Task: estimate the r2SCAN + Boltzmann transport with a constant mean free path result for hcp Cd [P63/mmc] (r2SCAN structure) (remark: this method missed its lab check; the mean Hall coefficient's sign depends on the scattering that is assumed).
Answer: ordinary weak-field Hall coefficient at 295 K (negative if electron-like) (field along a) -0.082 ×10⁻¹⁰ m³/C, ordinary weak-field Hall coefficient at 295 K (negative if electron-like) (field along c) 4.60 ×10⁻¹⁰ m³/C and ordinary weak-field Hall coefficient at 295 K (negative if electron-like) (averaged over directions) 1.48 ×10⁻¹⁰ m³/C

Task: estimate the PBEsol + Boltzmann transport with a constant relaxation time result for CrB-type tantalum monoboride (geometry optimized at the r²SCAN level, axis convention c < a < b) (remark: the same calculation in r2SCAN missed its lab check on Hall coefficients for a constant mean free path).
Answer: ordinary weak-field Hall coefficient at 295 K (negative if electron-like) (field along a) -5.04 ×10⁻¹⁰ m³/C, ordinary weak-field Hall coefficient at 295 K (negative if electron-like) (field along b) -4.51 ×10⁻¹⁰ m³/C, ordinary weak-field Hall coefficient at 295 K (negative if electron-like) (field along c) -9.20 ×10⁻¹⁰ m³/C and ordinary weak-field Hall coefficient at 295 K (negative if electron-like) (averaged over directions) -6.25 ×10⁻¹⁰ m³/C